Task: estimate the r²SCAN result for Rh2Sc7Se2 in No. 44.
Answer: bulk elastic modulus 89 GPa